Simulation summary

MS-B86bl gives Mo$_{2}$TiS$_{2}$Se$_{4}$ [P3m1] ([1$\bar{1}$00] axis strained uniaxially by -3%) a density of states within about 0.2 eV of the Fermi level of 0.207 states/eV per atom.
DFT (PBEsol) predicts that CuNb$_{3}$ [Pm$\bar{3}$n] (using the Nb$_{3}$Au cell parameters) has a density of states within about 0.2 eV of the Fermi level of 1.467 states/eV per atom, a shear modulus (Hill average) of 58.79 GPa, a Young's modulus (Hill average) of 154.4 GPa, an elastic constant C11 of 257.1 GPa, an elastic constant C12 of 78.44 GPa and an elastic constant C44 of 44.15 GPa.
When CrVO4 (Cmcm) is measured, the ordered moment is 2.1 μB (for Cr, 4.2 K). DFT (PBEsol) predicts that chromium vanadate [Cmmm] (remark: doubtful) has a density of states within about 0.2 eV of the Fermi level of 0.350 states/eV per atom, a spin polarisation near the Fermi level of 92.28 % and a largest spin moment on one atom of 2.247 μB.
r2SCAN meta-GGA gives CuSn3 [Pm-3m] (remark: doubtful) a density of states within about 0.2 eV of the Fermi level of 0.328 states/eV per atom and a mean Fermi velocity of 9.786 10⁵ m/s.